Relaxed structures from a DFT study of the reaction SiH3Cl* → SiH2Cl* + H* on Si-terminated tetragonal MoSi2(112) precovered with 8.1 Cl per nm²

They can include metastable forms and reference structures, such as a clean host or a free molecule. Learned potentials proposed many of the starting structures, and made any amorphous part.

A slab (Cl10Mo24Si60), relaxed in rev-vdW-DF2 with the first 48 atoms held:
94
Lattice="12.8556 0 0 -3.222 9.6417 0 0 0 25" pbc="T T F"
Si 3.178 3.18 6
Si 9.606 3.18 6
Si -0.039 6.394 6
Si 6.389 6.394 6
Si 3.172 9.608 6
Si 9.6 9.608 6
Si 5.609 2.397 6.673
Si 12.036 2.397 6.673
Si 2.392 5.611 6.673
Si 8.82 5.611 6.673
Si -0.825 8.825 6.673
Si 5.603 8.825 6.673
Mo 1.581 1.583 7.321
Mo 8.009 1.583 7.321
Mo 4.793 4.797 7.321
Mo 11.22 4.797 7.321
Mo 1.576 8.011 7.321
Mo 8.004 8.011 7.321
Si 3.982 0.769 7.968
Si 10.41 0.769 7.968
Si 0.765 3.983 7.968
Si 7.193 3.983 7.968
Si 3.977 7.197 7.968
Si 10.404 7.197 7.968
Si 3.196 3.199 8.641
Si 9.624 3.199 8.641
Si -0.02 6.413 8.641
Si 6.407 6.413 8.641
Si 3.191 9.627 8.641
Si 9.619 9.627 8.641
Mo 5.597 2.385 9.289
Mo 12.024 2.385 9.289
Mo 2.38 5.599 9.289
Mo 8.808 5.599 9.289
Mo -0.836 8.813 9.289
Mo 5.591 8.813 9.289
Si 1.57 1.571 9.937
Si 7.997 1.571 9.937
Si 4.781 4.785 9.937
Si 11.209 4.785 9.937
Si 1.564 7.999 9.937
Si 7.992 7.999 9.937
Si 4 0.787 10.609
Si 10.428 0.787 10.609
Si 0.784 4.001 10.609
Si 7.212 4.001 10.609
Si 3.995 7.215 10.609
Si 10.423 7.215 10.609
Mo 6.402 6.398 11.224
Mo 3.189 9.613 11.239
Mo 9.597 9.625 11.221
Mo 3.191 3.191 11.254
Mo 9.617 3.172 11.273
Mo -0.028 6.397 11.277
Si 5.59 2.403 11.847
Si 11.972 2.453 11.882
Si 2.406 5.613 11.882
Si 8.803 5.609 11.89
Si 5.576 8.794 11.905
Si -0.851 8.797 12.021
Si 1.747 1.537 12.531
Si 8.018 8.032 12.523
Si 8.1 1.514 12.601
Si 4.848 4.839 12.689
Si 1.62 8.065 12.654
Si -1.592 4.812 12.793
Mo 7.228 3.994 13.121
Mo 4.015 7.219 13.148
Mo 10.463 0.707 13.218
Mo 4.059 0.819 13.185
Mo 0.839 4.025 13.182
Mo 10.367 7.221 13.182
Si 3.311 3.183 13.813
Si 9.531 3.452 13.82
Si 0.165 6.365 13.795
Si -0.062 1.635 13.955
Si 6.189 1.972 14.161
Si 6.22 6.076 14.372
Si 2.966 9.197 14.382
Si 2.698 5.488 14.506
Si 8.735 5.778 14.534
Si 5.848 8.539 14.452
Si 9.195 9.031 14.484
Si -1.106 7.809 15.129
Cl 2.899 0.185 15.379
Cl 9.942 2.024 15.389
Cl 0.203 3.132 15.545
Cl 5.676 5.378 16.293
Cl 2.542 9.014 16.435
Cl 5.771 8.776 16.524
Cl 9.006 5.368 16.572
Cl 2.336 5.464 16.559
Cl 9.061 9.078 16.581
Cl -0.937 7.151 17.066
